| Crystal | System | Method | Al-Cl internuclear distance for the bond broken in going from reactants to products [Å] | MBO of the Al–Cl bond that breaks in the reaction | Zn-C internuclear distance for the bond broken in going from reactants to products [Å] | MBO of the Zn–C bond that breaks in the reaction | Distance between the Al and C atoms that become bonded in the reaction [Å] | MBO(Al–C) for the bond formed during the reaction |
|---|---|---|---|---|---|---|---|---|
| complex of Al(C2H5)2Cl with Zn(C2H5)Cl formed when Al(C2H5)Cl2 and Zn(C2H5)2 exchange ligands in the gas phase | singlet spin state | ωB97X-D3(BJ) | 2.30 | 0.60 | 3.65 | 0.00 | 1.96 | 1.05 |